When a surface Si atom (bonded to 4 Si, and to Hf of the adsorbate; 1.5 Å below the adsorbate-free surface's top heavy atom) beside the adsorbed product of the step HfCp(NMe2)3 → Hf(C5H5)(NMe2)2* + NMe2* on clean Si(100)-p(2×2) with buckled dimers (adsorbed at an areal density of 0.85/nm²) is calculated with HSE06 ΔSCF on r²SCAN+rVV10 geometries (remark: its lab check passed, but had no case like this; the product may have lower forms), the Si 2p3/2 core-electron binding energy (CEBE) from the adsorbate-free substrate's vacuum level on a scale anchored to one measured line is 104.49 eV and the ΔEB(Si 2p3/2) relative to the substrate line is 0.20 eV.
When a Si atom (in C3H9Si; bonded to 3 C, and to O of the surface) of the adsorbed product of the step SiMe3(NMe2) → SiMe3* + NMe2* on Ru(0001) with a quarter monolayer of atomic oxygen adsorbed at hcp hollows in a (2×2) arrangement (adsorbed at an areal density of 0.99/nm²) is calculated with r²SCAN ΔSCF on r²SCAN+rVV10 geometries (remark: its lab check passed, but had no case like this; the product may have lower forms), the Si 2p3/2 binding energy (referenced to the Fermi level, calibrated to one measured line) is 100.70 eV.
We ran PBEsol ΔSCF on r²SCAN+rVV10 geometries on a surface Si atom (bonded to 4 Ni and Si, and to B of the adsorbate; 0.1 Å above the adsorbate-free surface's top heavy atom) beside reacted BF3 (split into BF2 (on Si) and F (on Si)) on pristine (010) facet of Pnma NiSi (smallest lattice constant b) (adsorbed at an areal density of 0.89/nm²) (remark: its lab check passed, but had no case like this; the thin slab distorts; the surface is metastable, as it has a lower form; other products may be lower) and found that its Si 2p3/2 binding energy (referenced to the Fermi level, calibrated to one measured line) is 99.18 eV and its ΔEB(Si 2p3/2) relative to the substrate line is -0.59 eV.
We ran r²SCAN ΔSCF on r²SCAN+rVV10 geometries on a Si atom (bonded to 2 H and 2 I, and to O of the surface) of intact adsorbed SiH2I2 on p(2×2)-O/Ir(111) (0.25 ML, fcc hollow) (adsorbed at an areal density of 0.98/nm²) (remark: its lab check passed, but had no case like this; at best metastable, as a reacted form is lower) and found that its Si 2p3/2 binding energy (referenced to the Fermi level, calibrated to one measured line) is 100.53 eV.
We ran r²SCAN ΔSCF on r²SCAN+rVV10 geometries on a surface Si atom (bonded to F and 3 N; 2.2 Å below the surface's top heavy atom) of amorphous Si3N4 with 4.3 F and 4.3 NH per nm² (remark: its lab check passed, but had no case like this; one small patch, and a learned potential made the glass; the surface is metastable, as it has a lower form) and found that its Si 2p3/2 CEBE (vs. vacuum, calibrated to one measured line) is 107.42 eV, its ΔEB(Si 2p3/2) relative to the substrate line is 0.41 eV, its Si 2p3/2 initial-state shift vs. the substrate line is -0.02 eV and its final-state contribution to the Si 2p3/2 core-level shift relative to the substrate peak is 0.43 eV.
When a surface Si atom (bonded to 4 O; 3.0 Å below the surface's top heavy atom; one of 4 alike) of α-cristobalite SiO2(101) surface with 4.9 NH2 groups per nm² is calculated with PBEsol ΔSCF on r²SCAN+rVV10 geometries (remark: its lab check passed, but had no case like this; one of several forms of this termination; the surface is metastable, as it has a lower form), the Si 2p3/2 CEBE (vs. vacuum, calibrated to one measured line) is 106.75 eV.
When a surface Si atom (bonded to O, Si and 2 Ge; 1.6 Å below the surface's top heavy atom; one of 2 alike) of (OH + H)/Si0.5Ge0.5(100) (Si–OH and Ge–H on each dimer, alternate sides of the row) is calculated with HSE06 ΔSCF on r²SCAN+rVV10 geometries (remark: one random arrangement of the alloy), the Si 2p3/2 CEBE (vs. vacuum, calibrated to one measured line) is 104.62 eV and the ΔEB(Si 2p3/2) relative to the substrate line is 0.88 eV.
We ran PBEsol ΔSCF on r²SCAN+rVV10 geometries on a surface Si atom (bonded to 3 Co and 2 Si, and to Cl of the adsorbate; level with the adsorbate-free surface's top heavy atom) beside reacted GeCl4 (split into Cl3Ge (on Co and Si) and Cl (on Co and Si)) on bare CoSi2(111), ending in a Si-Co-Si trilayer (coverage 0.91 per nm²) (remark: its lab check passed, but had no case like this; other products may be lower) and found that its Si 2p3/2 binding energy (referenced to the Fermi level, calibrated to one measured line) is 99.90 eV and its ΔEB(Si 2p3/2) relative to the substrate line is 0.32 eV.